Computed values

Task: estimate the r²SCAN result for monoclinic KBiW₂O₈(010) surface (C2/c, No. 15).
Answer: ionization energy 5.34 eV

Q: What does r2SCAN+rVV10 give for tetragonal Cu₂MgSnSe₄(001) surface (I4̄2m, No. 121)?
A: The ionization energy is 5.07 eV.

Q: What does r2SCAN+rVV10 give for monoclinic Sr₂SiS₄(101̄) surface (P2₁/m, No. 11)?
A: The ionization energy is 4.71 eV.

Q: What does r²SCAN give for tetragonal Cu₄TiTe₄(101) surface (I4̄2m, No. 121)?
A: The ionization energy is 4.79 eV.

Task: estimate the r²SCAN result for wurtz-stannite Li₂CdSnS₄(010) surface.
Answer: ionization energy 6.34 eV

Q: What does r²SCAN give for a (100)-oriented surface of triclinic KSr₂Si₃O₈(OH) (P1̄, No. 2)?
A: The ionization energy is 6.59 eV.

Q: What does r²SCAN give for rhombohedral LiNbN₂(0001) surface (R3̄m, No. 166)?
A: The ionization energy is 3.43 eV.

Q: What does r²SCAN give for the (210) surface of La2HfO5 (Pnma)?
A: The ionization energy is 5.97 eV.

Task: estimate the r²SCAN result for tetragonal Zn₃BeSe₄(102) surface (I4̄2m, No. 121).
Answer: ionization energy 6.04 eV

Q: What does r2SCAN+rVV10 give for hexagonal Cs₂NaSb(0001) surface (P6₃/mmc, No. 194)?
A: The ionization energy is 1.81 eV.

Q: What does r²SCAN give for the (100) surface of Zn2AlO2N (Cmc21)?
A: The ionization energy is 5.79 eV.

Task: estimate the r2SCAN+U result for monoclinic Ni₂Te₃O₈(110) surface (C2/c, No. 15).
Answer: ionization energy 6.34 eV

Task: estimate the r²SCAN result for monoclinic TlBSe₃(010) surface (Cc, No. 9).
Answer: ionization energy 4.68 eV

Task: estimate the r²SCAN result for rhombohedral CdGa₄As₄S(112̄0) surface (R3m, No. 160).
Answer: ionization energy 5.34 eV

Q: What does r²SCAN give for orthorhombic Mg₂AsN₃(100) surface (Cmc2₁, No. 36)?
A: The ionization energy is 4.50 eV.

Task: estimate the r²SCAN result for monoclinic Na₃Sr₂SbO₆(131) surface (C2/m, No. 12).
Answer: ionization energy 4.06 eV

Q: What does r²SCAN give for orthorhombic ZrSnO₄(100) surface (Cmmm, No. 65)?
A: The ionization energy is 7.68 eV.

Task: estimate the r²SCAN result for orthorhombic Bi₃TaO₇(110) surface (C222₁, No. 20).
Answer: ionization energy 4.43 eV

Task: estimate the r²SCAN result for the (10-11) surface of CaBe2N2 (P-3m1).
Answer: ionization energy 3.13 eV

Q: What does r²SCAN give for rhombohedral RbBiO₃(0001) surface (R3̄, No. 148)?
A: The ionization energy is 4.34 eV.

Task: estimate the r²SCAN result for tetragonal Sr₃Ga₂O₆(001) surface (I4/mmm, No. 139).
Answer: ionization energy 4.27 eV

Task: estimate the r²SCAN result for B3 BeTe(110) surface.
Answer: ionization energy 5.49 eV

Q: What does r2SCAN+rVV10 give for monoclinic Ca₅ZnO₆(131) surface (C2/m, No. 12)?
A: The ionization energy is 4.37 eV.

Q: What does r²SCAN give for the (0001) surface of BaAg2SnS4 (P3121)?
A: The ionization energy is 4.35 eV.

Q: What does r2SCAN+rVV10 give for cubic Ni₂C₆P₂O₉(100) surface (P4̄3m, No. 215) (treated as non-magnetic)?
A: The ionization energy is 6.64 eV.

Task: estimate the r2SCAN+rVV10 result for the (100) surface of MgZn2S3 (Cmc21).
Answer: ionization energy 6.78 eV

Q: What does r2SCAN+rVV10 give for trigonal K₂TeS₃(011̄1) surface (P3̄, No. 147)?
A: The ionization energy is 4.82 eV.

Q: What does r²SCAN give for rhombohedral Na₂Pb(BO₃)₂(0001) surface (R3̄, No. 148)?
A: The ionization energy is 4.25 eV.

Q: What does r²SCAN give for hexagonal LiTaO₂(0001) surface (P6₃/mmc, No. 194)?
A: The ionization energy is 1.60 eV.

Task: estimate the r2SCAN+rVV10 result for the (101) surface of In5SnSb3Te (C2221).
Answer: ionization energy 4.71 eV

Q: What does r2SCAN+rVV10 give for orthorhombic Mg₃V₂O₈(130) surface (Cmce, No. 64)?
A: The ionization energy is 7.67 eV.

Task: estimate the r²SCAN result for the (102) surface of MgHgZn2Se4 (I-42m).
Answer: ionization energy 6.00 eV